Formula & Space group & Method & Result \\
\hline
cadmium metagermanate ilmenite & - & DFT-r2SCAN & 2p orbital population per O atom (occupied states) 5.1; VBM-referenced center of mass of the occupied O 2p partial DOS -2.28 eV \\
SrPtAgGa2 & P4/nmm & DFT-r2SCAN & 4p orbital population per Ga atom (occupied states) 2.4; DOS-weighted average of E − EF over occupied Ga 4p states -2.79 eV \\